* In5AlAs6 in P-1, no. 2, neutral As_Al center, supercell size: 48 atoms: GGA-PBEsol density of states within about 0.4 eV of the Fermi level 0.480 states/eV per atom
* Cu3AsS4 in P-43m, no. 215, C_S center, 1 of 16 replaced: r²SCAN density of states within about 0.4 eV of the Fermi level 0.383 states/eV per atom
* Au5Ag4Al in P4/mmm, no. 123, Hg_Al center, 1 of 4 replaced: GGA-PBEsol density of states within about 0.4 eV of the Fermi level 0.273 states/eV per atom
* Zr3PdAl3Ge2 in P31m, no. 157, Zn_Ge center, 1 of 6 replaced: HSE06 density of states within about 0.4 eV of the Fermi level 0.473 states/eV per atom
* NiSnTe4 in P2/m, neutral Te vacancy (next to 2 Ni), 24-atom cell: LDA density of states within about 0.4 eV of the Fermi level 0.520 states/eV per atom
* LaSc2Ga2 in I4/mmm, no. 139, Zr_Sc center, 1 of 10 replaced: r²SCAN density of states within about 0.4 eV of the Fermi level 0.905 states/eV per atom
* ScAl2 in Cmmm, no. 65: HSE12s density of states within about 0.4 eV of the Fermi level 0.324 states/eV per atom
* MgRhCu2 in P4/mmm, no. 123, neutral V_Cu center, supercell size: 32 atoms: HSE06 density of states within about 0.4 eV of the Fermi level 0.352 states/eV per atom
* CaPd3Si2 in Imm2, no. 44: r²SCAN density of states within about 0.4 eV of the Fermi level 0.343 states/eV per atom
* BaPt3Cu2 in P6/mmm, La substituting for Ba, 1 in 6: r²SCAN density of states within about 0.4 eV of the Fermi level 0.438 states/eV per atom
* silver bismuth telluride in R-3m, no. 166, Sb_Te center, 1 of 14 replaced: HSE06 density of states within about 0.4 eV of the Fermi level 0.236 states/eV per atom
* SrPtGa3 in I4mm, no. 107, Zn_Pt center, 1 of 5 replaced: HSE06 density of states within about 0.4 eV of the Fermi level 0.351 states/eV per atom
* Ba8Bi5Se in I-4, neutral He interstitial, 28-atom cell: HLE17 density of states within about 0.4 eV of the Fermi level 0.711 states/eV per atom
* Nb3WMo4 in P4/mmm, no. 123, neutral V_Mo center (14-fold site), supercell size: 32 atoms: LDA density of states within about 0.4 eV of the Fermi level 0.710 states/eV per atom
* Pd6Sb2P in P31m, no. 157: r²SCAN density of states within about 0.4 eV of the Fermi level 0.522 states/eV per atom
* MnSnNi6 in Fm-3m, no. 225: r²SCAN density of states within about 0.4 eV of the Fermi level 0.643 states/eV per atom, spin polarisation near the Fermi level -31.43 %, shear modulus (Hill average) 85.52 GPa, Young's modulus (Hill average) 221.6 GPa, largest spin moment on one atom 3.746 μB, energy of mixing from MnNi3 and SnNi3 in the Pm-3m structure 38.44 meV/atom
* Fr2AgF6 in Fm-3m: r²SCAN-L (remark: doubtful: the average over energy may be far from the value at the Fermi level itself, and can even change the other way) density of states within about 0.4 eV of the Fermi level 0.613 states/eV per atom
* A15 niobium-germanium in Pm-3n, no. 223, Ni_Ge center, 1 of 8 replaced: GGA-PBEsol density of states within about 0.4 eV of the Fermi level 1.086 states/eV per atom
* fluorite-type platinum dialuminide, Co_Al center, 1 of 16 replaced: r²SCAN+rVV10 density of states within about 0.4 eV of the Fermi level 0.409 states/eV per atom, spin polarisation near the Fermi level -7.60 %, net spin moment of the cell 1.851 μB, largest spin moment on one atom 2.024 μB
* Ti2InN MAX phase: HISS density of states within about 0.4 eV of the Fermi level 0.321 states/eV per atom
* Nb6WIr in Amm2, no. 38, Sn_Nb center (site 2 of 4), Sn doping level: 4.17%: GGA-PBEsol density of states within about 0.4 eV of the Fermi level 0.675 states/eV per atom
* Ti5Sn3 in P6_3/mcm, no. 193, As_Sn center, As doping level: 8.33%: HISS density of states within about 0.4 eV of the Fermi level 0.458 states/eV per atom
* NbCoAl in I4mm: GGA-PBEsol density of states within about 0.4 eV of the Fermi level 0.858 states/eV per atom, spin polarisation near the Fermi level -0.82 %, largest spin moment on one atom 0.077 μB
* Fe3Ir in Fm-3m, neutral Fe-on-Ir antisite, 32-atom cell: r²SCAN density of states within about 0.4 eV of the Fermi level 0.499 states/eV per atom, spin polarisation near the Fermi level -33.31 %, net spin moment of the cell 77.38 μB, largest spin moment on one atom 3.064 μB
* L10 NiPt in P4/mmm, As substituting for Ni, 12.5% As: r²SCAN density of states within about 0.4 eV of the Fermi level 0.943 states/eV per atom, spin polarisation near the Fermi level -60.67 %, net spin moment of the cell 8.62 μB, largest spin moment on one atom 0.976 μB
* Mg4AuZn3 in R-3m, no. 166: HSE06 density of states within about 0.4 eV of the Fermi level 0.268 states/eV per atom
* Ag4Sn2Se5 in C2/m, no. 12, Sb_Sn center, 1 of 6 replaced: GGA-PBEsol density of states within about 0.4 eV of the Fermi level 0.416 states/eV per atom
* Hf3Si in Pm-3n, no. 223, Ta_Hf center, 1 of 24 replaced: r²SCAN+SOC density of states within about 0.4 eV of the Fermi level 1.014 states/eV per atom
* Hf3Zr3In in P6_3/m, no. 176, Pb_In center, 1 of 4 replaced: r²SCAN density of states within about 0.4 eV of the Fermi level 0.943 states/eV per atom
* Au3In4Sn2 in P-3m1, no. 164, neutral Sn_i center, supercell size: 36 atoms: SOGGA density of states within about 0.4 eV of the Fermi level 0.360 states/eV per atom
* Hf3TaS4Se4 in Cm, no. 8, neutral V_Se center (site 1 of 4), supercell size: 24 atoms: optB88-vdW density of states within about 0.4 eV of the Fermi level 0.373 states/eV per atom
* Mg4YPt2 in P4_2/mnm, no. 136, In_Mg center, 1 of 32 replaced: HLE17 density of states within about 0.4 eV of the Fermi level 0.537 states/eV per atom